Computed values

Calculations on AgSnSeS (space group P4mm) with r²SCAN+rVV10 yield a real part of the dielectric constant at a wavelength of 633 nm of 3.1 and an imaginary part of the dielectric function at 633 nm of 2.4.

With r²SCAN+U shifted to the HSE06 gap, we obtain for Na2Fe(SO4)F3 (space group P21/m) a long-wavelength index of refraction of 1.58, an electronic contribution to the dielectric constant of 2.49, a RI at 589 nm of 1.60, a Δn (long-wavelength limit) of 0.057, an optical birefringence at 589 nm of 0.077 and an Abbe number of 29.

Calculations on BaLa2WO7 (space group P21/c) with DFT-r2SCAN yield a mean atoms-in-molecules (AIM) basin volume for Ba of 22.7 Å³, a mean atoms-in-molecules (AIM) basin volume for La of 17.9 Å³, a mean atoms-in-molecules (AIM) basin volume for W of 8.6 Å³ and a mean atoms-in-molecules (AIM) basin volume for O of 13.5 Å³.

Calculations on Co2Ca2Ge2N (space group C2/m) with DFT-r2SCAN yield a d ln μ/d ln V of the magnetic moment μ of 2.24 and a K of 82.0 GPa.

Calculations on GaAgP2O7 (space group P21/c) with DFT-r2SCAN yield an Ag 4d orbital occupancy per atom of 10, a centroid of the occupied Ag 4d PDOS (E_VBM = 0) of -0.77 eV, a Ga 4s orbital occupancy per atom of 0.5, a centroid of the occupied Ga 4s PDOS (E_VBM = 0) of -8.23 eV, a Ga 4p orbital occupancy per atom of 0.8 and a centroid of the occupied Ga 4p PDOS (E_VBM = 0) of -6.01 eV.

Calculations on Ni9LaSi2 (space group I41/amd) with DFT-r2SCAN yield an incompressibility of 179 GPa.

Calculations on IrAsP (space group P21/c) with DFT-r2SCAN yield a calculated E_gap of 0.4 eV.

Calculations on Pd2Rh4Sc2B (space group I4/mmm) with DFT-r2SCAN yield an incompressibility of 193 GPa.

Calculations on Gd5CoSb2 (space group Pnma) with r²SCAN+rVV10 yield a magnetization M of 4.8 μ_B/atom.

With DFT-r2SCAN, we obtain for MgNi4Zn8 (space group I4/mmm) a reflectance dip wavelength of 460 nm and a reflectance at the local minimum of the reflection spectrum of 49 %.

With DFT-r2SCAN, we obtain for Ta3Pb2TlO10 (space group P4/mmm) a m*_DOS (electrons) of 0.89 m0, a conduction band effective density of states N_c at 300 K of 2.1e+19 per cm³, an energy separation between the two lowest conduction bands of 0.20 eV, an effective mass (holes) of 0.72 m0, a m_dh* of 1.3 m0 and an effective valence band density of states (300 K) of 3.5e+19 per cm³.

With DFT-r2SCAN, we obtain for Zr2Cu2Si3 (space group Cmcm) a density of states at the Fermi level of 0.30 per eV per atom.

With DFT-r2SCAN, we obtain for EuPtIn (space group Pnma) a d ln μ/d ln V of the magnetic moment μ of 0.04 and a K of 79.9 GPa.

With DFT-r2SCAN, we obtain for La4GeSi3 (space group Cm) an elastic constant C44 of 66.3 GPa, an elastic constant C55 of 47.0 GPa, an elastic constant C66 of 44.0 GPa, an elastic constant C15 of 6.0 GPa, an elastic constant C25 of -3.5 GPa and an elastic constant C35 of -0.2 GPa.

With r²SCAN+U, we obtain for Cr2P3O11 (space group C2/c) a formation enthalpy of -2.4 eV per atom.

With DFT-r2SCAN, we obtain for Au4ZrMg3 (space group P4/mmm) a Zr 4d partial density of states at the Fermi level per eV per Zr atom of 1.04 and an Au 5d partial density of states at the Fermi level per eV per Au atom of 0.067.

With r²SCAN+rVV10, we obtain for Hg3AsSe4Br (space group P63mc) a mean atoms-in-molecules (AIM) basin volume for Hg of 25.0 Å³, a mean atoms-in-molecules (AIM) basin volume for As of 24.8 Å³, a mean atoms-in-molecules (AIM) basin volume for Se of 28.1 Å³ and a mean atoms-in-molecules (AIM) basin volume for Br of 34.4 Å³.

With DFT-r2SCAN, we obtain for BaAg6Sn4 (space group P-6m2) a V/N of 23 Å^3/atom.

With DFT-r2SCAN, we obtain for IrZrLa (space group P4/nmm) an incompressibility of 98 GPa.

Calculations on NbCoIrZn (space group F-43m) with DFT-r2SCAN yield an ε_2 at 3 eV excluding the intraband (Drude) term of 32 and an ε_2 at 5 eV excluding the intraband (Drude) term of 11.

With r²SCAN+U, we obtain for TiCuF6 (space group I4/mmm) a formation enthalpy of -3.0 eV per atom.

With DFT-r2SCAN, we obtain for Sc8Te4Se3S (space group R-3m) a principal EFG component V_zz at the Se site of -3.17 ×10²¹ V/m², an EFG asymmetry (Se) of 0.55, a principal EFG component V_zz at the S site of -0.68 ×10²¹ V/m², an EFG asymmetry (S) of 0.00, an absolute value of eQV_zz/h at the sulfur nucleus of 1.15 MHz and a highest S NQR frequency of 0.573 MHz.

With r²SCAN+U, we obtain for NpNiTbO6 (space group P-31c) a V/N of 13 Å^3/atom.

Calculations on InHfSc2C (space group P4/mmm) with DFT-r2SCAN yield a DOS(E_F) (with SOC) of 0.39 per eV per atom.